DFT results

An O atom (neighbours Zn at 1.96 Å (which has 4 O), Zn at 1.98 Å (4 O), In at 2.05 Å (4 O); 2.93 Å from the defect) at an O vacancy (charge +2; the missing O was bonded to 1 In and 2 Zn; nearest metals Zn at 1.9 Å, Zn at 2.3 Å, In at 2.4 Å, Zn at 3.3 Å and In at 3.3 Å) in amorphous InGaZnO₄ cooled from the melt at 270 K/ps was studied in LAK with a full core hole on r²SCAN geometries (remark: such values missed their lab check; a learned potential made the glass), where its change in oxygen K-edge X-ray absorption onset energy from that of the same atom without the defect equals -1.26 eV and its centre-of-gravity shift of the O K-edge absorption spectrum with respect to the same atom in the defect-free cell equals 0.11 eV. antipolar orthorhombic ZrO₂ (Pbca) with 6.25 cat.% Gd, 3.12 cat.% Ce and charge-compensating oxygen vacancies (1.56% of O sites) (0 GPa, Zr₂₉Gd₂CeO₆₃ quasirandom supercell, single configuration) was studied in r²SCAN+rVV10, where its effective coordination number of Gd equals 6.8, its average length of bonds to Gd equals 2.311 angstrom, its effective coordination number of Zr equals 6.7, its average length of bonds to Zr equals 2.147 angstrom, its effective coordination number of Ce equals 6.7 and its average length of bonds to Ce equals 2.284 angstrom. the reaction Ta(HCl)N* → TaN* + HCl* on N-terminated ε-TaN(10-11) was studied in r²SCAN+rVV10//rev-vdW-DF2 (remark: the same calculation in rev-vdW-DF2 missed its lab check; freeing the products takes more than this barrier; only an estimate, as no saddle converged; a reactant or product has no intact minimum), where its forward barrier Ea,fwd, referenced to the adsorbed reactant equals 0.13 eV. the reactant complex of the gas-phase protolysis MoH2Cp2 + CH3OH → MoH(CH3O)Cp2 + H2 (singlet) was studied in r²SCAN-D4//ωB97X-D3(BJ) (remark: not checked against measurements), where its relative enthalpy at 298 K (vs. separated reactants) equals -29.2 kJ mol⁻¹. an isolated pair of neutral Ca and Cr atoms (lowest electronic state found, head-on collision, by centre-of-mass energy) was studied in scalar-relativistic PBE0 (remark: not checked against measurements), where its r_min at 1 eV equals 2.231 angstrom, its r_min at 3 eV equals 1.849 angstrom, its r_min at 10 eV equals 1.464 angstrom, its r_min at 30 eV equals 1.198 angstrom, its r_min at 100 eV equals 0.921 angstrom and its r_min at 300 eV equals 0.697 angstrom. Within HSE06 on r²SCAN geometries, a Ga atom (with a share of the trapped electrons; neighbours O at 1.86, 1.91 and 1.96 Å; nearest metal In at 3.05 Å; 1.78 Å from the defect) at an O vacancy (charge 0; the missing O was bonded to 1 In and 2 Ga; nearest metals In at 1.7 Å, Ga at 1.8 Å, Ga at 2.5 Å, Ga at 3.3 Å and In at 3.4 Å) in a-In-Ga-O (cation ratio In:Ga = 2:1) (remark: such values missed their lab check; a learned potential made the glass; includes a lasting rearrangement of the glass) is found to have a ⁷¹Ga C_Q of -13.2 MHz and a ηQ of 0.59. An O-site vacancy in Hf1 O4 Zr1 (space group Pc) (polar orthorhombic phase, Hf and Zr in alternate (001) planes, charge -1, spin 1/2, on the O site with 2 Hf and 2 Zr at a mean 2.19 Å, about C1 symmetry, nucleus: O with 2 Hf at 2.04 to 2.12 Å and 1 Zr at 2.15 Å, 4.39 Å from the atom with the most spin) was studied in HSE06, where its Fermi contact hyperfine coupling a_iso of ¹⁷O equals -7.29 MHz, its uniaxial hyperfine constant b of the oxygen-17 nucleus (A∥ = a + 2b) equals -2.05 MHz, its e²qQ/h for ¹⁷O equals 1.43 MHz, its quadrupolar asymmetry parameter ηQ equals 0.67, its N↑ − N↓ in the atom's Voronoi cell equals 0.028 electrons and its integrated s spin density inside the atomic PAW sphere equals 0.001 electrons. Within transition-state theory on rev-vdW-DF2//r²SCAN+rVV10, the reaction O-H* + Mo(NtBu)2(NMe2)2 → O-Mo(NtBu)2(NMe2)* + HNMe2 (Mo(NtBu)2(NMe2)2 = bis(tert-butylimido)bis(dimethylamido)molybdenum) at a full inhibitor layer of bis(dimethylamino)dimethylsilane (bound by SiMe2(NMe2)2 + H* → SiC4H12N* + C2H7N; 2.1 per nm²), less one molecule per cell, on a-SiO₂ with a surface OH coverage of 4.1 per nm² (cell footprint 1.45 nm², gas pressure set to 10 Pa) (remark: not checked against measurements; from a constrained structure, not a true saddle; one patch of a glass that a learned potential made; the reference layer relaxed to a lower form; the slab has a lower form; with estimated vibrations) is found to have a log10 of the net rate per site in s⁻¹ at 150 °C, ignoring competing reactions of -4.9, a log10 of the net rate per site in s⁻¹ at 250 °C, ignoring competing reactions of -5.5 and a log10 of the net rate per site in s⁻¹ at 350 °C, ignoring competing reactions of -5.9. Within RPBE, V_Si-mediated P_Si diffusion in Ni1 Si2 (space group Fm3̄m) (path: the lowest for long-range travel) (remark: not checked against measurements) is found to have a lowest principal component of the activation elastic dipole tensor, transition state minus the orientation average of the ground state (positive if the crystal expands) of 0.7 eV, an intermediate principal value of the saddle-point elastic dipole tensor relative to the orientation-averaged ground state (positive = expansive) of 1.7 eV and a max. principal value of the migration dipole tensor, transition state minus orientational average of the ground state (> 0 for expansion) of 4.1 eV. The reaction SiMe3(NMe2) → SiMe3* + NMe2* (dissociative adsorption) on bare Si(100) with asymmetric dimers in a p(2×2) arrangement (1.18 nm² surface cell) was studied in rev-vdW-DF2//r²SCAN+rVV10 (remark: r2SCAN+rVV10 missed its lab check on barriers), where its activation barrier relative to the adsorbed state equals 0.78 eV, its transition state energy with respect to the isolated reactants equals -0.76 eV and its barrier for the reverse reaction equals 1.58 eV. Within r²SCAN, As substituting for Si at the Σ9 (221)[1-10] symmetric tilt grain boundary in fluorite CoSi2 (on a Si site at a distance of 2.8 Å from the grain boundary plane, 1 solute atom per 1.27 nm² of boundary) (remark: not checked against measurements) is found to have an E_seg relative to a substitutional site in bulk CoSi₂ (negative if bound) of -0.05 eV. Within PBEsol at r²SCAN's lattice, H at an interstitial site in rutile SnO₂ (space group P4₂/mnm) (charge +1, Cs symmetry, local vibrational mode: the highest of 3, mainly a stretch of O-H) (remark: rough, as the stretch pulls hard on its neighbours) is found to have a harmonic vibrational wavenumber of 3029 1/cm. an isolated Mo⁰–Ba⁰ atom pair (head-on approach along the lowest potential curve found, at the stated c.m. energy) was studied in scalar-relativistic r²SCAN (remark: not checked against measurements), where its r_min at 1000 eV equals 0.713 angstrom and its r_min at 3000 eV equals 0.513 angstrom. An unsupported (110) film with a thickness of 0.47 nm, made of Ta (space group Im3̄m) (2 monolayers) was studied in RPBE on rescaled r²SCAN geometries, where its electronic density of states at the Fermi energy, N(EF) equals 1.78 states/(eV atom). Sr-for-Hf substitution at the (010)-plane 180° ferroelectric domain wall in o-phase (Pca2_1) Hf₀.₅Zr₀.₅O₂ (tetragonal distortion pattern retained, polar layers in registry, alternating (001) cation planes, q = -2, defect at fractional coordinates (0, 0, 0) of the nonpolar parent, 53 Å² of wall per defect) was studied in r²SCAN on r²SCAN+rVV10 geometries (remark: not checked against measurements; uncorrected for its images' field, which can attract the wall), where its defect energy offset between the two domains, magnitude equals 0.001 eV. Within LAK on r²SCAN geometries, an O atom (bonded to 3 Ga at 1.85 to 1.99 Å) in glassy Ga₂O₃ (quenched structure 2, no defects) (remark: such values missed their lab check; a learned potential made the glass) is found to have a ¹⁷O C_Q of 4.80 MHz.